Simulation summary

compound	space group	theory	result
Mo₂WO₉	Cmmm, orthorhombic	PBE	highest Gamma-point phonon wavenumber of the calculated cell 902.9 cm-1
zinc-blende InAs	F-43m	r2SCAN+D4	highest Gamma-point phonon wavenumber of the calculated cell 214.5 cm-1
CaPbI₄	P2/m, monoclinic	PBE+D3(BJ)	highest Gamma-point phonon wavenumber of the calculated cell 193.2 cm-1; energy relative to the composition-weighted average of PbI₂ and CaI₂ in their P-3m1 forms 0.397 meV atom⁻¹
Zr₃Si₃N₈	C2, monoclinic	PET-OMat-S+D3(BJ) (machine-learned potential)	highest Gamma-point phonon wavenumber of the calculated cell 920.6 cm-1